Formula	Space group	Case	measured	Method	Remark	Result
LaW₂Ge₂C	P4/mmm, no. 123	-	-	r2SCAN+SOC	-	electronic density of states near the Fermi level (within about 0.4 eV) 0.400 states/eV per atom
HfS	P6₃/mmc, no. 194	-	-	hybrid DFT (HSE06)	-	electronic density of states near the Fermi level (within about 0.4 eV) 0.258 states/eV per atom
Nb3Mn2Ag	P4/mmm	-	-	rSCAN	-	electronic density of states near the Fermi level (within about 0.4 eV) 0.692 states/eV per atom
SbN₂Se₂	C2/m, no. 12	-	-	DFT-LDA	-	electronic density of states near the Fermi level (within about 0.4 eV) 0.309 states/eV per atom
Sc₃Rh₃Fe₂CoCd₃	Imm2, no. 44	-	-	DFT (PBEsol)	-	electronic density of states near the Fermi level (within about 0.4 eV) 1.015 states/eV per atom; spin polarization around the Fermi energy -57.53 %; highest zone-center phonon frequency of the computed cell 234.2 1/cm; largest atomic spin magnetic moment 2.307 μB; ΔE_mix vs. F4̄3m ScRhFeCd and F4̄3m ScRhCoCd -7.322 meV/atom
Ta2CrRuN2	P4mm	-	-	r2SCAN+rVV10	-	electronic density of states near the Fermi level (within about 0.4 eV) 0.675 states/eV per atom; ΔE_mix vs. P4/nmm TaCrN and P4/nmm TaRuN 17.41 meV/atom
Hf₄Sn₂Bi₃Sb₃	Fmm2, no. 42	-	-	DFT (PBEsol)	-	electronic density of states near the Fermi level (within about 0.4 eV) 0.389 states/eV per atom; G_Hill 41.94 GPa; Young's modulus (Voigt–Reuss–Hill average) 109.0 GPa; highest zone-center phonon frequency of the computed cell 195.3 1/cm; ΔE_mix vs. P4̄m2 Hf₂SnSb₃ and P4̄m2 Hf₂SnBi₃ 31.62 meV/atom; Poisson's ratio ν_H in the Hill approximation 0.299
Ca₂MgIn₃Zn₄	C222, no. 21	-	-	DFT-LDA	-	electronic density of states near the Fermi level (within about 0.4 eV) 0.401 states/eV per atom
WCo₂Ga	P4/mmm, no. 123	-	-	hybrid DFT (HSE06)	-	electronic density of states near the Fermi level (within about 0.4 eV) 0.247 states/eV per atom
WAlSeS₃	Amm2, no. 38	-	-	SOGGA	doubtful: the cells may differ in a second way, such as a distortion that only some of them made, so their differences needn't come from the stated change	electronic density of states near the Fermi level (within about 0.4 eV) 0.382 states/eV per atom
NiSn	P63/mmc	-	-	DFT (PBEsol)	-	electronic density of states near the Fermi level (within about 0.4 eV) 0.509 states/eV per atom; highest zone-center phonon frequency of the computed cell 263.9 1/cm
HfW3Se7Te	P3m1	-	-	mBEEF	-	electronic density of states near the Fermi level (within about 0.4 eV) 0.150 states/eV per atom
BaPdSiGe₂	Fmm2, no. 42	-	-	DFT (r2SCAN)	-	electronic density of states near the Fermi level (within about 0.4 eV) 0.346 states/eV per atom
Sr₂N₂Cl	C2/c, no. 15	-	-	hybrid DFT (HSE06)	doubtful: a missing or small moment may come from starting with too little spin, or none	electronic density of states near the Fermi level (within about 0.4 eV) 0.146 states/eV per atom
Ti₂NbAl₉	P3̄m1, no. 164	-	-	hybrid DFT (HSE06)	-	electronic density of states near the Fermi level (within about 0.4 eV) 0.430 states/eV per atom
Fe3Si	I4/mmm	-	Fe3Si (DO3, Fm-3m): ordered moment = 2.3 μB (for Fe, B site, neutron diffraction)	DFT (r2SCAN)	-	electronic density of states near the Fermi level (within about 0.4 eV) 0.744 states/eV per atom; spin polarization around the Fermi energy -42.76 %; largest atomic spin magnetic moment 2.656 μB
La₃YLu₂Sb₃Bi₃	Cm, no. 8	-	-	hybrid DFT (HSE06)	-	electronic density of states near the Fermi level (within about 0.4 eV) 0.105 states/eV per atom; ΔE_mix vs. R3m LaYSbBi and R3m LaLuSbBi 0.736 meV/atom
HfZr₂Ni₃	P4/mmm, no. 123	-	-	DFT-LDA	-	electronic density of states near the Fermi level (within about 0.4 eV) 1.089 states/eV per atom
TiFe₅	Cmmm, no. 65	-	-	DFT (PBEsol)	doubtful: it relaxed to a cell whose proportions differ from the given one's by over 8%	electronic density of states near the Fermi level (within about 0.4 eV) 0.722 states/eV per atom; spin polarization around the Fermi energy 10.33 %; largest atomic spin magnetic moment 2.143 μB
Mg₂Y₆Ga₃Si	I4mm, no. 107	-	-	MS-B86bl	-	electronic density of states near the Fermi level (within about 0.4 eV) 0.646 states/eV per atom; ΔE_mix vs. P4/mmm MgY₃Ga₂ and P4/mmm MgY₃Si₂ -2.213 meV/atom
HfTi3N2	Imma	-	-	optB88-vdW	-	electronic density of states near the Fermi level (within about 0.4 eV) 0.529 states/eV per atom
NbVRh₄Sn₂	Cmmm, no. 65	-	-	AM05	not the ground state	electronic density of states near the Fermi level (within about 0.4 eV) 0.786 states/eV per atom; spin polarization around the Fermi energy 35.72 %; largest atomic spin magnetic moment 1.454 μB
HfScCo	Ima2, no. 46	-	-	DFT (r2SCAN)	-	electronic density of states near the Fermi level (within about 0.4 eV) 1.007 states/eV per atom; highest zone-center phonon frequency of the computed cell 244.9 1/cm
Sc₃Co₂Sn	P4/mmm, no. 123	-	-	DFT-LDA	-	electronic density of states near the Fermi level (within about 0.4 eV) 0.629 states/eV per atom; largest atomic spin magnetic moment 0.000 μB
CoRhSi₄	P4/mmm, no. 123	-	-	r2SCAN+rVV10	-	electronic density of states near the Fermi level (within about 0.4 eV) 0.247 states/eV per atom
La₃Fe₂Au₂	C2/m, no. 12	-	-	DFT (r2SCAN)	doubtful: a missing or small moment may come from starting with too little spin, or none	electronic density of states near the Fermi level (within about 0.4 eV) 0.896 states/eV per atom
ordered CdGe₀.₅Si₀.₅As₂	I4̄2m, no. 121	-	-	DFT (PBEsol)	-	electronic density of states near the Fermi level (within about 0.4 eV) 0.228 states/eV per atom; G_Hill 23.80 GPa; Young's modulus (Voigt–Reuss–Hill average) 63.27 GPa; c11 78.35 GPa; c12 51.75 GPa; c13 50.16 GPa
Zr₆ScGa₂C₃	C2/m, no. 12	-	-	DFT-LDA	-	electronic density of states near the Fermi level (within about 0.4 eV) 0.813 states/eV per atom
Al₂B₅N₆P	R3m, no. 160	biaxially strained by -1.5% in the (0001) plane	-	DFT (r2SCAN)	-	electronic density of states near the Fermi level (within about 0.4 eV) 0.040 states/eV per atom; elastic strain energy 7.042 meV/atom; mean in-plane stress (negative in compression) -9.289 GPa
Ta₂MnFeRu₄	I4/mmm, no. 139	-	-	WC	-	electronic density of states near the Fermi level (within about 0.4 eV) 0.898 states/eV per atom; spin polarization around the Fermi energy -10.00 %; largest atomic spin magnetic moment 3.233 μB
Zr6CB5	P4/mmm	-	-	DFT (PBEsol)	-	electronic density of states near the Fermi level (within about 0.4 eV) 0.538 states/eV per atom; G_Hill 94.14 GPa; Young's modulus (Voigt–Reuss–Hill average) 240.1 GPa; c11 297.7 GPa; c12 163.0 GPa; c13 69.91 GPa
K₂GaBC₂	C2/m, no. 12	-	-	HSEsol	-	electronic density of states near the Fermi level (within about 0.4 eV) 0.049 states/eV per atom; ΔE_mix vs. P63/mmc KBC and P63/mmc KGaC 122.6 meV/atom